Relaxed structures from a DFT study of a Ge vacancy near the interface of HfO2/SiO2 on Si0.75Ge0.25(001) strained to Si

They can include metastable forms and reference structures, such as a clean host or a free molecule. Learned potentials proposed many of the starting structures, and made any amorphous part.

A periodic cell (Ge21H4Hf33O130Si100, charge +2), relaxed in r2SCAN:
288
Lattice="10.8885 0 0 0 10.8885 0 1.0626 -0.3853 38.1647" pbc="T T T"
H 1.718 0.215 0.056
Si 1.446 1.664 0.081
O 2.906 2.412 0.132
Si 4.004 3.635 0.233
O 8.258 8.134 0.156
Si 9.429 9.263 0.203
Si 7.536 1.767 0.432
Si 7.128 7.005 0.363
Si 9.168 3.546 0.463
Si 1.712 6.712 0.48
Si 0.111 8.036 1.546
Si 8.485 0.001 1.644
Si 5.744 2.715 1.603
Ge 0.075 2.615 1.734
Si 3.042 5.278 1.668
Ge 8.234 5.347 1.709
Ge 5.495 8.197 1.674
Si 4.108 10.23 1.662
O 2.578 9.838 1.972
Si 4.548 1.262 2.981
Ge 1.546 3.996 3.043
Si 9.77 6.616 3.003
Ge 7.089 9.486 3.03
Si 6.935 4.014 3.144
Si 4.287 6.695 3.107
Si 1.492 9.21 3.069
Si 9.771 1.194 3.178
Ge 2.961 2.506 4.336
Si 8.363 2.613 4.442
Ge 8.436 8.011 4.41
Si 0.277 10.72 4.449
Si 0.209 5.337 4.458
Si 5.642 5.357 4.513
Si 2.888 7.978 4.495
Si 5.733 10.8 4.485
Si 1.606 1.207 5.824
Si 7.056 1.269 5.835
Si 4.276 3.939 5.764
Si 9.739 3.963 5.817
Si 1.55 6.648 5.844
Si 4.301 9.415 5.794
Si 9.788 9.389 5.796
Si 7.03 6.699 5.851
Si 0.239 2.601 7.178
Ge 5.641 2.603 7.176
Ge 2.932 5.291 7.2
Si 8.414 5.347 7.2
Ge 11.087 8.014 7.216
Si 5.672 8.072 7.199
Si 2.985 10.791 7.197
Ge 8.42 10.763 7.186
Si 9.782 1.249 8.567
Si 4.309 1.254 8.605
Si 1.558 3.958 8.594
Ge 7.016 4.003 8.58
Si 4.335 6.68 8.561
Si 9.723 6.68 8.63
Ge 1.592 9.436 8.578
Si 7.03 9.416 8.586
Si 2.971 2.661 9.944
Si 5.715 -0.081 9.952
Ge 8.386 2.581 9.979
Si 11.11 5.329 9.973
Si 5.653 5.354 9.982
Ge 2.989 8.046 9.98
Si 8.374 8.069 9.979
Si 11.071 10.767 9.953
Si 1.579 1.271 11.176
Si 9.719 4.002 11.314
Si 1.578 6.692 11.347
Si 7.002 6.718 11.323
Si 4.398 9.448 11.302
Si 7.02 1.232 11.422
Si 4.329 3.999 11.388
Si 9.713 9.431 11.383
Ge 2.99 -0.013 12.55
Ge 11.078 2.547 12.577
Si 2.998 5.429 12.726
Ge 8.353 5.366 12.732
Si 11.121 8.072 12.707
Si 8.357 -0.13 12.826
Si 5.687 2.626 12.793
Ge 5.703 8.091 12.777
Ge 1.578 3.977 13.899
Si 1.662 9.489 13.908
Si 4.311 1.231 14.109
Si 9.782 1.218 14.094
Si 9.765 6.75 14.1
Si 6.998 4.002 14.197
Si 4.246 6.823 14.205
Ge 7.049 9.426 14.373
Si 0.564 0.083 15.33
Si 2.661 2.419 15.258
Si 10.947 5.12 15.261
Si 8.732 2.873 15.355
Si 3.273 8.678 15.399
Si 5.077 10.323 15.44
Si 5.85 5.675 15.473
Si 8.277 7.744 15.65
O 1.59 1.286 15.743
O 9.845 4.006 15.803
O 7.092 6.653 15.884
H 0.842 5.732 16.352
O 3.074 3.25 16.579
O 8.202 2.108 16.689
O 11.209 10.157 16.727
H 5.334 -0.135 16.842
O 5.095 5.373 16.878
O 2.497 8.575 16.863
O 8.923 8.015 17.126
Si 1.295 9.291 17.725
O 6.516 3.55 17.991
Si 2.611 3.322 18.136
O 10.042 5.847 18.139
Si 7.873 2.683 18.175
O 1.089 3.924 18.24
Si 5.331 4.613 18.285
Si 9.801 7.433 18.38
O 11.24 8.172 18.401
O 2.7 1.832 18.72
O 9.251 3.414 18.659
O 3.853 4.152 18.798
Si 10.523 4.441 18.82
O 1.969 10.21 18.864
O 7.408 1.497 19.135
O 5.961 5.545 19.443
Si 2.075 0.717 19.696
O 9.012 7.692 19.792
O 0.577 1.259 20.037
O 6.67 10.061 20.139
Si 7.533 0.535 20.416
O 10.745 4.724 20.38
O 9.134 0.265 20.568
O 2.936 0.556 21.043
Si 6.396 5.188 20.968
Si 10.392 1.035 21.202
O 7.843 4.536 21.233
Si 9.212 7.99 21.382
Hf 6.001 8.804 21.483
O 5.295 4.157 21.599
O 6.389 6.666 21.655
O 10.383 8.962 21.71
O 7.095 1.206 21.807
O 3.265 5.763 21.828
O 10.036 2.424 22.041
Hf 9.724 4.47 21.991
O 4.145 8.242 22.037
O 9.342 6.587 22.245
O 7.871 8.573 22.204
O 2.858 3.149 22.32
O 1.55 7.698 22.311
Si 3.899 4.369 22.355
O 11.039 0.289 22.489
Si 3.017 7.192 22.528
O 5.393 10.294 22.733
Hf 3.153 1.047 22.95
O 11.297 4.831 23.297
Hf 0.696 9.246 23.268
O 2.583 9.965 23.45
Hf 7.588 6.654 23.484
Hf 6.583 0.867 23.691
O 4.913 1.983 23.727
O 1.592 1.831 23.89
O 3.848 4.602 24.015
O 6.469 5.031 23.978
Hf 10.438 1.561 24.104
O 8.864 4.885 24.105
O 8.412 2.009 24.157
O 3.351 7.218 24.206
O 5.882 7.639 24.175
Hf 1.844 3.848 24.326
Hf 4.44 9.209 24.276
O 11.466 7.856 24.814
Hf 10.438 6.061 24.876
O 8.734 7.484 24.928
O 10.635 10.627 24.884
Hf 5.035 5.951 25.137
O 6.214 10.174 25.051
O 3.712 0.376 25.195
Hf 7.509 3.632 25.158
O 11.002 3.099 25.408
O 1.383 5.507 25.619
O 6.583 1.702 25.698
Hf 4.542 2.247 25.85
O 2.715 3.046 26.065
O 5.593 4.047 26.096
Hf 2.155 7.347 26.165
O 3.712 8.805 26.179
O 6.694 6.325 26.468
O 3.764 6.057 26.678
O 8.605 9.811 26.669
O 9.795 6.043 26.752
Hf 6.827 -0.196 26.902
Hf 8.305 7.628 26.916
Hf 10.524 10.462 26.929
O 1.449 0.818 27
O 1.28 9.16 27.015
Hf 3.018 10.522 27.027
O 7.999 3.806 27.052
O 9.922 1.494 27.185
Hf 0.945 2.763 27.306
O 4.677 0.957 27.497
O 6.496 8.859 27.692
Hf 6.509 4.972 28.03
O 1.932 6.941 28.232
O 9.982 7.992 28.169
O 7.263 1.188 28.339
O 10.392 3.965 28.343
Hf 8.877 2.551 28.508
O 2.237 3.852 28.494
O 4.897 3.745 28.623
Hf 3.382 5.526 28.663
O 8.03 6.219 28.683
Hf 9.963 5.91 28.886
O 5.229 6.448 29.008
O 2.764 9.773 28.998
O 10.618 10.382 29.024
Hf 0.836 8.566 29.12
Hf 5.596 1.95 29.33
O 0.925 1.926 29.493
O 7.294 3.521 29.544
Hf 5.785 8.38 29.511
O 5.409 10.535 29.785
O 3.738 1.578 30.056
O 11.062 7.004 30.288
O 9.276 1.947 30.423
Hf 2.348 3.025 30.363
O 7.41 8.252 30.487
O 2.9 5.177 30.574
Hf 3.606 10.43 30.625
Hf 10.894 0.551 30.71
O 9.538 4.753 30.85
O 4.401 8.526 31.01
O 0.93 9.424 31.038
O 5.848 2.576 31.387
Hf 7.926 3.301 31.521
O 1.951 0.938 31.724
O 1.038 3.747 31.821
Si 10.566 4.588 32.072
Si 7.717 8.472 32.052
O 7.068 4.995 32.204
O 3.486 3.443 32.269
Hf 11.163 7.932 32.268
O 9.887 0.14 32.415
O 2.392 7.276 32.426
O 9.17 7.922 32.385
O 7.449 10.021 32.408
Hf 2.507 5.252 32.634
Si 4.836 2.668 32.657
O 7.806 1.766 32.781
O 11.233 5.868 32.798
O 3.216 9.914 32.809
O 6.49 7.664 32.862
Si 8.406 0.297 33.027
Hf 4.083 8.04 33.025
Si 2.754 0.548 33.099
O 4.268 1.191 33.06
O 9.667 3.693 33.144
O 4.716 6.019 33.085
Si 6.364 6.014 33.197
O 5.46 3.381 34.001
O 11.236 8.726 34.115
O 1.898 0.87 34.403
O 2.536 5.36 34.65
O 7.164 5.934 34.627
O 8.266 0.078 34.656
Si 9.92 3.51 34.779
O 11.492 3.067 35.007
O 3.474 7.837 34.955
Si 1.897 2.131 35.418
O 8.807 2.524 35.389
O 3.467 2.612 35.44
O 9.583 4.952 35.411
Si 5.104 2.801 35.486
O 9.293 7.495 35.451
Si 10.793 8.158 35.535
Si 7.811 1.255 35.648
O 6.196 1.582 35.631
Si 8.459 6.115 35.581
Si 2.549 6.67 35.579
O 1.02 7.061 35.995
O 5.371 3.697 36.842
O 10.802 9.231 36.809
O 1.629 1.624 36.92
O 7.808 6.014 37.084
O 3.155 6.288 37.102
O 8.126 0.767 37.162
H 10.735 3.624 37.321

A periodic cell (Ge21H4Hf33O130Si100, charge +1, net moment 1 μB), relaxed in r2SCAN:
288
Lattice="10.8885 0 0 0 10.8885 0 1.0626 -0.3853 38.1647" pbc="T T T"
Si 1.635 5.638 0.075
O 2.852 2.6 0.162
O 8.116 8.209 0.174
Si 4.138 3.641 0.297
Si 9.415 9.199 0.253
H 3.086 10.533 0.29
Si 6.941 7.119 0.38
Si 7.527 1.736 0.476
Si 8.996 3.651 0.565
O 0.451 6.596 0.658
Si 10.901 7.893 1.584
Si 5.697 2.534 1.676
Si 3.175 5.284 1.73
Ge 5.271 8.37 1.677
Si 3.446 10.139 1.678
Si 8.495 10.866 1.665
Ge 10.844 2.809 1.838
Ge 8.034 5.448 1.767
Si 4.307 1.092 2.94
Si 1.597 9.221 2.882
Ge 6.98 9.532 3.01
Ge 1.569 4.104 3.106
Si 4.324 6.729 3.141
Si 9.604 6.682 3.112
Si 9.794 1.179 3.162
Si 6.861 3.948 3.172
Ge 2.9 2.503 4.353
Si 8.364 2.596 4.443
Si 0.315 10.657 4.369
Si 5.599 5.34 4.54
Si 0.149 5.401 4.488
Si 2.868 8.008 4.459
Ge 8.287 8.078 4.468
Si 5.635 10.816 4.484
Si 1.56 1.176 5.811
Si 6.996 1.274 5.805
Si 4.211 3.94 5.772
Si 9.72 3.967 5.821
Si 1.508 6.714 5.834
Si 4.264 9.404 5.808
Si 9.751 9.423 5.761
Si 6.965 6.692 5.891
Ge 5.6 2.615 7.177
Si 11.086 2.58 7.175
Ge 2.871 5.316 7.192
Si 8.387 5.354 7.206
Si 5.61 8.063 7.233
Ge 11.036 8.056 7.219
Si 2.952 10.791 7.204
Ge 8.376 10.781 7.169
Si 4.279 1.256 8.603
Si 9.728 1.255 8.566
Si 1.518 3.957 8.58
Ge 6.976 4.015 8.576
Si 4.271 6.678 8.578
Si 9.694 6.692 8.627
Si 7.002 9.418 8.577
Ge 1.549 9.455 8.584
Si 2.938 2.671 9.94
Si 5.684 -0.081 9.955
Ge 8.341 2.589 9.99
Si 11.077 5.334 9.971
Si 5.611 5.358 9.993
Ge 2.934 8.051 9.999
Si 8.342 8.075 9.983
Si 11.025 10.782 9.966
Si 1.545 1.283 11.172
Si 9.682 4.012 11.308
Si 6.964 6.728 11.32
Si 4.36 9.45 11.299
Si 6.984 1.234 11.428
Si 4.293 4 11.395
Si 1.537 6.692 11.358
Si 9.678 9.436 11.389
Ge 2.951 -0.005 12.559
Ge 11.046 2.56 12.588
Si 2.964 5.434 12.736
Ge 8.317 5.372 12.74
Si 11.082 8.076 12.719
Si 8.324 -0.125 12.835
Si 5.652 2.629 12.803
Ge 5.668 8.097 12.788
Ge 1.546 3.983 13.909
Si 1.631 9.49 13.915
Si 4.279 1.232 14.113
Si 9.755 1.221 14.096
Si 9.729 6.752 14.106
Si 6.967 4.005 14.201
Si 4.215 6.826 14.21
Ge 7.018 9.431 14.379
Si 0.538 0.088 15.344
Si 2.631 2.423 15.267
Si 10.915 5.126 15.272
Si 8.706 2.876 15.364
Si 3.245 8.682 15.406
Si 5.049 10.33 15.45
Si 5.822 5.68 15.483
Si 8.247 7.745 15.66
O 1.56 1.293 15.762
O 9.816 4.01 15.816
O 7.061 6.657 15.904
H 0.807 5.741 16.364
O 3.063 3.249 16.587
O 8.182 2.109 16.7
O 11.187 10.163 16.743
H 5.302 -0.132 16.855
O 5.067 5.374 16.887
O 2.475 8.578 16.874
O 8.902 8.014 17.134
Si 1.275 9.293 17.736
O 6.511 3.566 17.998
Si 2.602 3.32 18.143
O 10.023 5.845 18.149
Si 7.861 2.688 18.185
O 1.08 3.924 18.243
Si 5.318 4.62 18.294
Si 9.783 7.431 18.385
O 11.221 8.17 18.408
O 2.692 1.829 18.725
O 9.246 3.408 18.668
O 3.844 4.146 18.81
Si 10.514 4.441 18.828
O 1.952 10.209 18.878
O 7.385 1.509 19.148
O 5.949 5.558 19.445
Si 2.069 0.717 19.706
O 8.995 7.695 19.796
O 0.575 1.265 20.049
O 6.667 10.063 20.145
Si 7.527 0.538 20.422
O 10.746 4.725 20.384
O 9.13 0.273 20.557
O 2.936 0.556 21.048
Si 6.402 5.197 20.966
Si 10.384 1.039 21.207
O 7.848 4.539 21.218
Si 9.213 7.995 21.384
Hf 6.003 8.809 21.497
O 5.301 4.165 21.595
O 6.404 6.675 21.651
O 10.392 8.961 21.698
O 7.098 1.202 21.817
O 3.266 5.766 21.814
O 10.032 2.427 22.043
Hf 9.724 4.469 21.996
O 4.143 8.243 21.996
O 9.345 6.59 22.242
O 7.881 8.583 22.213
O 2.871 3.148 22.317
Si 3.904 4.375 22.347
O 1.552 7.7 22.304
O 11.019 0.284 22.494
Si 3.022 7.198 22.513
O 5.382 10.305 22.739
Hf 3.169 1.046 22.957
O 11.305 4.828 23.291
Hf 0.698 9.246 23.267
O 2.586 9.963 23.447
Hf 7.6 6.665 23.488
Hf 6.589 0.866 23.704
O 4.924 1.991 23.737
O 1.596 1.825 23.875
O 3.851 4.616 24.003
O 6.481 5.038 23.958
Hf 10.443 1.554 24.116
O 8.873 4.887 24.101
O 8.419 2.007 24.157
O 3.363 7.231 24.188
O 5.888 7.653 24.156
Hf 1.853 3.844 24.319
Hf 4.44 9.219 24.286
O 11.476 7.855 24.808
Hf 10.448 6.06 24.875
O 8.75 7.49 24.925
O 10.645 10.619 24.889
Hf 5.049 5.955 25.119
O 6.225 10.173 25.054
O 3.724 0.37 25.191
Hf 7.514 3.635 25.153
O 11.014 3.097 25.403
O 1.396 5.506 25.607
O 6.595 1.701 25.703
Hf 4.556 2.242 25.866
O 2.727 3.038 26.047
O 5.602 4.049 26.071
Hf 2.164 7.347 26.159
O 3.724 8.802 26.182
O 6.712 6.318 26.447
O 3.775 6.058 26.649
O 9.811 6.042 26.746
O 8.609 9.813 26.67
Hf 6.827 -0.199 26.915
Hf 8.317 7.63 26.919
Hf 10.53 10.451 26.941
O 1.461 0.81 26.989
O 8.014 3.803 27.04
O 1.295 9.156 27.014
Hf 3.026 10.514 27.039
O 9.935 1.488 27.182
Hf 0.956 2.753 27.306
O 4.697 0.935 27.493
O 6.506 8.849 27.689
Hf 6.53 4.967 28.021
O 1.952 6.936 28.218
O 9.998 7.999 28.154
O 7.283 1.184 28.34
O 10.411 3.963 28.331
Hf 8.896 2.55 28.514
O 2.261 3.832 28.468
O 4.923 3.721 28.585
Hf 3.401 5.51 28.63
O 8.045 6.225 28.667
Hf 9.98 5.911 28.887
O 5.245 6.434 28.984
O 2.779 9.776 29.002
O 10.634 10.379 29.027
Hf 0.855 8.562 29.127
Hf 5.62 1.943 29.342
O 0.949 1.913 29.48
O 7.313 3.522 29.535
Hf 5.794 8.369 29.514
O 5.431 10.534 29.783
O 3.756 1.569 30.045
O 11.082 7.004 30.271
O 9.304 1.951 30.417
Hf 2.37 3.018 30.351
O 2.937 5.155 30.523
O 7.423 8.241 30.48
Hf 3.628 10.426 30.638
Hf 10.92 0.548 30.72
O 9.545 4.766 30.814
O 4.415 8.527 30.997
O 0.949 9.428 31.038
O 5.863 2.59 31.381
Hf 7.94 3.308 31.528
O 1.97 0.942 31.739
O 1.038 3.764 31.769
Si 10.568 4.604 32.042
Si 7.734 8.476 32.046
O 3.5 3.442 32.249
O 7.095 5.011 32.181
Hf 11.186 7.949 32.3
O 9.908 0.138 32.414
O 2.409 7.286 32.392
O 9.193 7.939 32.37
O 7.469 10.029 32.38
Hf 2.507 5.26 32.578
Si 4.855 2.685 32.665
O 7.827 1.76 32.761
O 11.235 5.883 32.763
O 3.241 9.919 32.818
O 6.512 7.673 32.86
Si 8.424 0.293 33.028
O 4.298 1.197 33.044
O 4.745 6.018 33.037
Hf 4.098 8.027 33.041
Si 2.785 0.556 33.118
O 9.659 3.721 33.112
Si 6.388 6.019 33.189
O 5.506 3.395 33.993
O 11.269 8.701 34.143
O 1.955 0.895 34.437
O 2.528 5.298 34.538
O 8.279 0.058 34.648
O 7.185 5.939 34.613
Si 9.935 3.515 34.754
O 11.52 3.103 34.901
O 3.516 7.749 34.929
O 8.859 2.483 35.341
Si 1.942 2.213 35.386
O 3.527 2.671 35.407
O 9.557 4.924 35.425
Si 5.17 2.821 35.501
O 9.348 7.453 35.452
O 6.236 1.574 35.59
Si 8.458 6.112 35.609
Si 2.62 6.547 35.559
Si 10.858 8.092 35.571
Si 7.846 1.241 35.653
O 1.099 6.985 35.955
O 1.663 1.88 36.932
O 5.495 3.669 36.87
O 3.307 5.981 36.925
O 10.851 9.133 36.855
O 7.762 6.059 37.085
O 8.156 0.782 37.167
H 10.614 3.66 37.412
Si 2.354 2.731 38.156

A periodic cell (Ge21H4Hf33O130Si100, charge +1, net moment 1 μB), relaxed in r2SCAN:
288
Lattice="10.8885 0 0 0 10.8885 0 1.0626 -0.3853 38.1647" pbc="T T T"
O 8.263 8.1 0.139
Si 1.568 1.571 0.242
O 2.891 2.524 0.172
Si 3.968 3.782 0.239
Si 9.405 9.257 0.213
O 2.753 8.936 0.34
Si 7.166 6.933 0.367
Si 2.058 7.377 0.403
Si 7.49 1.768 0.453
Si 9.168 3.489 0.468
Si 2.377 10.314 1.173
Si 8.445 0.015 1.648
Si 5.679 2.765 1.581
Si 3.014 5.543 1.569
Si 0.114 8.083 1.556
Ge 5.53 8.092 1.623
Ge 8.277 5.307 1.711
Ge 0.081 2.622 1.759
H 3.69 0.313 1.905
Ge 1.526 4.182 2.925
Ge 6.965 9.531 2.946
Si 4.423 1.367 2.992
Si 9.729 6.702 2.986
Si 4.307 6.721 3.112
Si 1.377 9.426 3.074
Si 9.714 1.236 3.186
Si 6.899 4.042 3.151
Ge 2.868 2.664 4.293
Si 8.316 2.66 4.443
Si 0.163 5.42 4.425
Si 2.878 8.116 4.374
Ge 8.35 8.087 4.365
Si 5.622 10.835 4.415
Si 5.618 5.402 4.53
Si 0.18 10.813 4.524
Si 1.554 1.323 5.809
Si 6.965 1.307 5.78
Si 4.228 4.008 5.767
Si 9.7 4.037 5.793
Si 1.527 6.771 5.753
Si 6.994 6.769 5.842
Si 9.688 9.446 5.803
Si 4.236 9.482 5.776
Ge 8.324 -0.065 7.169
Si 2.929 -0.011 7.168
Ge 5.578 2.644 7.154
Si 11.067 2.681 7.173
Ge 2.873 5.395 7.151
Si 8.375 5.415 7.182
Si 5.613 8.135 7.178
Ge 11.038 8.07 7.176
Si 9.709 1.313 8.539
Ge 6.962 4.06 8.544
Si 4.278 6.748 8.543
Ge 1.532 9.508 8.54
Si 4.256 1.308 8.598
Si 1.51 4.048 8.563
Si 9.687 6.739 8.613
Si 6.963 9.474 8.58
Si 11.007 -0.057 9.919
Si 5.654 -0.028 9.948
Si 2.917 2.737 9.912
Si 5.6 5.411 9.949
Ge 8.326 2.644 9.955
Si 11.063 5.393 9.963
Ge 2.928 8.114 9.952
Si 8.326 8.127 9.955
Si 1.523 1.338 11.141
Si 9.668 4.058 11.295
Si 1.529 6.756 11.333
Si 6.952 6.771 11.297
Si 4.338 9.501 11.295
Si 6.969 1.29 11.405
Si 4.279 4.06 11.366
Si 9.663 9.491 11.36
Ge 2.928 0.05 12.518
Ge 11.026 2.603 12.552
Ge 8.303 5.421 12.705
Si 2.95 5.487 12.708
Si 11.068 8.133 12.688
Si 8.307 -0.074 12.806
Si 5.634 2.682 12.771
Ge 5.652 8.137 12.756
Ge 1.534 4.023 13.882
Si 1.613 9.547 13.889
Si 4.259 1.28 14.082
Si 9.739 1.268 14.075
Si 9.717 6.801 14.081
Si 6.953 4.052 14.176
Si 4.206 6.864 14.196
Ge 7.005 9.473 14.355
Si 2.617 2.464 15.237
Si 10.897 5.167 15.234
Si 0.519 0.134 15.314
Si 8.687 2.922 15.33
Si 3.229 8.725 15.366
Si 5.028 10.37 15.408
Si 5.811 5.716 15.459
Si 8.233 7.789 15.634
O 1.543 1.338 15.74
O 9.795 4.057 15.792
O 7.044 6.704 15.881
H 0.788 5.777 16.331
O 3.05 3.279 16.568
O 8.164 2.15 16.668
O 11.167 10.208 16.718
H 5.27 -0.084 16.814
O 2.453 8.614 16.835
O 5.083 5.39 16.877
O 8.883 8.039 17.12
Si 1.257 9.33 17.698
O 6.479 3.549 18.022
Si 2.586 3.349 18.12
O 10.018 5.876 18.148
Si 7.851 2.698 18.163
O 1.063 3.947 18.228
Si 5.306 4.631 18.282
Si 9.77 7.463 18.366
O 11.203 8.213 18.385
O 9.226 3.436 18.649
O 2.678 1.862 18.719
O 3.823 4.18 18.794
Si 10.498 4.462 18.808
O 1.943 10.235 18.847
O 7.421 1.493 19.121
O 5.939 5.56 19.446
Si 2.058 0.736 19.683
O 8.99 7.714 19.791
O 0.562 1.272 20.042
O 6.666 10.063 20.136
Si 7.527 0.539 20.408
O 10.728 4.724 20.374
O 9.125 0.26 20.582
O 2.924 0.562 21.029
Si 6.389 5.185 20.962
Si 10.384 1.033 21.208
O 7.835 4.53 21.226
Si 9.199 7.988 21.382
Hf 6 8.797 21.472
O 5.29 4.151 21.595
O 6.387 6.659 21.66
O 10.374 8.952 21.722
O 7.078 1.212 21.797
O 3.26 5.755 21.824
Hf 9.718 4.464 21.986
O 4.148 8.231 22.043
O 10.03 2.419 22.051
O 9.328 6.58 22.238
O 7.861 8.571 22.211
O 2.854 3.141 22.319
O 1.551 7.691 22.307
Si 3.895 4.361 22.351
O 11.037 0.281 22.489
Si 3.015 7.182 22.529
O 5.391 10.282 22.727
Hf 3.149 1.035 22.939
O 11.296 4.819 23.297
Hf 0.693 9.235 23.271
O 2.582 9.955 23.443
Hf 7.583 6.641 23.488
Hf 6.58 0.856 23.683
O 4.906 1.966 23.726
O 1.593 1.816 23.888
O 3.846 4.594 24.011
O 6.469 5.014 23.975
Hf 10.438 1.546 24.11
O 8.863 4.871 24.105
O 8.411 1.99 24.156
O 3.349 7.205 24.205
O 5.881 7.621 24.189
Hf 1.845 3.832 24.326
Hf 4.44 9.196 24.274
O 11.468 7.836 24.813
Hf 10.438 6.042 24.881
O 8.738 7.464 24.933
O 10.639 10.609 24.884
O 6.221 10.157 25.041
Hf 5.037 5.93 25.141
O 3.716 0.351 25.196
Hf 7.508 3.615 25.16
O 11.005 3.083 25.411
O 1.385 5.489 25.62
O 6.582 1.682 25.692
Hf 4.543 2.219 25.855
O 2.718 3.025 26.061
O 5.593 4.023 26.091
Hf 2.159 7.325 26.168
O 3.716 8.784 26.178
O 6.706 6.289 26.469
O 3.766 6.036 26.677
O 8.611 9.786 26.67
O 9.801 6.017 26.759
Hf 6.829 -0.223 26.896
Hf 8.31 7.601 26.923
Hf 10.53 10.438 26.934
O 1.456 0.795 26.998
O 1.281 9.134 27.016
Hf 3.021 10.495 27.034
O 8.003 3.774 27.052
O 9.93 1.471 27.18
Hf 0.951 2.738 27.312
O 4.685 0.922 27.495
O 6.504 8.827 27.68
Hf 6.515 4.938 28.035
O 1.944 6.92 28.234
O 9.98 7.961 28.178
O 7.271 1.16 28.328
O 10.395 3.936 28.352
Hf 8.884 2.517 28.514
O 2.246 3.823 28.49
O 4.909 3.706 28.619
Hf 3.386 5.499 28.671
O 8.033 6.187 28.695
Hf 9.965 5.877 28.901
O 5.241 6.411 29.002
O 2.759 9.752 29
O 10.624 10.356 29.022
Hf 0.835 8.533 29.129
Hf 5.609 1.917 29.339
O 0.93 1.899 29.499
Hf 5.805 8.344 29.506
O 7.306 3.487 29.55
O 5.431 10.507 29.776
O 3.746 1.545 30.049
O 11.072 6.96 30.284
O 9.279 1.9 30.42
Hf 2.361 2.997 30.369
O 7.426 8.23 30.488
O 2.914 5.137 30.57
Hf 3.627 10.398 30.619
Hf 10.905 0.515 30.722
O 9.557 4.69 30.897
O 4.413 8.486 30.975
O 0.915 9.385 31.042
O 5.861 2.527 31.391
Hf 7.944 3.256 31.531
O 1.956 0.903 31.728
O 1.071 3.706 31.84
Si 10.591 4.526 32.117
Si 7.738 8.43 32.057
O 7.082 4.942 32.207
O 3.509 3.407 32.254
Hf 11.184 7.885 32.288
O 9.897 0.121 32.428
O 2.411 7.227 32.395
O 9.189 7.87 32.37
O 7.472 9.978 32.423
Si 4.846 2.624 32.665
Hf 2.532 5.211 32.661
O 7.811 1.728 32.788
O 11.252 5.824 32.815
O 3.238 9.87 32.761
O 6.514 7.615 32.86
Si 8.416 0.263 33.049
Hf 4.104 7.992 33.008
Si 2.764 0.492 33.096
O 4.272 1.147 33.056
O 4.745 5.974 33.089
O 9.748 3.596 33.198
Si 6.394 5.965 33.21
O 5.441 3.335 34.016
O 11.222 8.717 34.106
O 1.921 0.756 34.417
O 7.219 5.869 34.619
O 8.261 0.05 34.673
O 2.563 5.351 34.653
Si 9.971 3.419 34.845
O 3.464 7.841 34.89
O 11.509 2.884 35.171
O 8.795 2.485 35.416
O 9.655 4.891 35.419
O 9.314 7.44 35.428
Si 1.935 1.938 35.524
O 3.464 2.522 35.481
Si 5.094 2.769 35.512
Si 10.795 8.141 35.537
Si 8.512 6.045 35.587
Si 2.576 6.669 35.59
Si 7.799 1.218 35.679
O 6.187 1.552 35.652
O 1.035 7.054 35.957
O 5.36 3.72 36.817
O 10.782 9.214 36.804
O 1.811 1.242 36.988
O 7.867 5.926 37.08
O 3.202 6.376 37.074
O 8.103 0.73 37.187
H 10.733 3.574 37.328
